First-principles data

- Al$_4$TeSe$_2$S in P3m1, with the lattice vectors of Ga$_4$TeSe$_2$S: PBEsol+D3(BJ) harmonic average of the effective mass of holes over crystal directions 0.318 m0
- Al$_4$GaInN$_6$ in Cm, ε$_{biax}$ = -3% in the (010) plane, all other strains zero: DFT-PBE harmonic average of the effective mass of holes over crystal directions 0.650 m0, energy relative to the unstrained structure 29.56 meV/atom, avg. in-plane stress (+ = tension) -14.13 GPa
- Zr$_2$SrBaO$_6$ in Amm2: DFT-PBE (remark: doubtful) harmonic average of the effective mass of holes over crystal directions 1.343 m0
- HgCd$_2$S$_3$ in P3m1, ε$_{biax}$ = +2% in the (0001) plane: DFT-PBE (remark: doubtful: the gap is so narrow that the bands may be inverted) harmonic average of the effective mass of holes over crystal directions 0.138 m0